First-principles data

Mg8Pt2Cu (space group No. 71) by r²SCAN → average Bader charge of Mg 1.45 e, average Bader charge of Pt -4.17 e, average Bader charge of Cu -3.30 e
CdThBr6 (space group No. 148) by r2SCAN+rVV10 → average Bader charge of Cd 1.12 e, average Bader charge of Th 2.47 e, average Bader charge of Br -0.60 e
(NH4)2NbCl6 (space group No. 225) by r2SCAN+rVV10 → average Bader charge of N -1.13 e, average Bader charge of H 0.50 e, average Bader charge of Nb 2.20 e, average Bader charge of Cl -0.65 e
Ca2Au3GaGe4 (space group P-4m2) by r²SCAN → average Bader charge of Ca 1.46 e, average Bader charge of Au -0.97 e, average Bader charge of Ga 0.26 e, average Bader charge of Ge -0.07 e